First-principles data

compound & symmetry & theory & bulk modulus [GPa] & lab value \\
\hline
NiPtO$_{3}$ & No. 12 & r2SCAN+U & 121 & - \\
HfSn$_{4}$Ta$_{3}$S$_{8}$ & No. 194 & r2SCAN+rVV10 & 80 & - \\
ScGaO$_{3}$ & No. 160 & r2SCAN & 202 & - \\
PtAlO2 & R-3m & r2SCAN & 239 & - \\
V$_{4}$P$_{7}$ & No. 115 & r2SCAN & 150 & - \\
Cs2HgCd4SnSe8 & C2/c & r2SCAN+rVV10 & 30 & - \\
AgMgBeAlTe$_{4}$ & No. 82 & r2SCAN+rVV10 & 49 & - \\
Cs$_{2}$InSnF$_{6}$ & No. 225 & PBEsol & 51 & - \\
trimanganese silicide & No. 139 & r2SCAN & 150 & - \\
NiTeS & No. 62 & r2SCAN & 80 & - \\
Zn$_{2}$CoO$_{3}$ & No. 44 & r2SCAN & 150 & - \\
ScHfN$_{2}$ & No. 141 & r2SCAN & 251 & - \\
Li$_{3}$BO & No. 166 & r2SCAN & 44 & - \\
GaAl$_{3}$N$_{4}$ & No. 8 & r2SCAN & 208 & - \\
Ni3ZnC & Pm-3m & r2SCAN & 214 & - \\
La$_{7}$Mg$_{2}$N$_{8}$ & No. 164 & PBEsol & 125 & - \\
CuAlGeSe$_{4}$ & No. 82 & r2SCAN & 45 & - \\
RbBaP & No. 113 & r2SCAN+rVV10 & 17 & - \\
Ba$_{2}$SnO$_{2}$S$_{2}$ & No. 139 & r2SCAN+rVV10 & 73 & - \\
monoclinic As2Se3 & P21/c & r2SCAN+rVV10 & 21 & As2Se3 (amorphous): bulk modulus 14.37 GPa (298 K, adiabatic) \\
YCoWO$_{6}$ & No. 33 & r2SCAN+rVV10 & 198 & - \\
Zn$_{2}$MnF$_{6}$ & No. 87 & r2SCAN+U & 67 & - \\
orthorhombic barium cerate & No. 62 & r2SCAN & 120 & - \\
Ni3Cu2P8 & P-1 & r2SCAN & 94 & - \\